Within GGA-PBEsol, copper cadmium aluminum selenide (CuCdAlSe3) [Cm] (remark: doubtful: the gap is so narrow that the bands may be inverted) is found to have an effective mass of electrons of 0.06 m0.
cesium gold bromide (Cs2AuBr) [R3m] (lattice fixed to that of Cs2AuI) was studied in HSE, where its ⟨dNN⟩ equals 3.808 Å and its Br-site bond length averaged over the 6 nearest neighbours equals 3.804 Å.
Rb2PdF3Cl [Amm2] was studied in GGA-PBEsol (remark: without LO-TO splitting), where its highest Γ-point phonon frequency equals 511 cm⁻¹.
L12 Pt3Ag ([110] axis strained uniaxially by +1%) was studied in optB86b-vdW, where its calculated band gap equals 0.0 eV.